Q: What does TASK give for C on O's site near the interface of amorphous HfO2 on amorphous InGa3Zn2O8 (0.1 Å into the amorphous HfO2 from interface 1) (remark: one site in one model; one charge is only metastable; includes a wider rearrangement of the stack; its depth differs with its charge; the same calculation in HSE06 missed its lab check)?
A: The transition level above valence band of amorphous InGa3Zn2O8 (+4/+3) is 3.36 eV, the transition level above valence band of amorphous InGa3Zn2O8 (+2/+1) is 3.30 eV and the transition level above valence band of amorphous InGa3Zn2O8 (+2/-2) is 2.88 eV.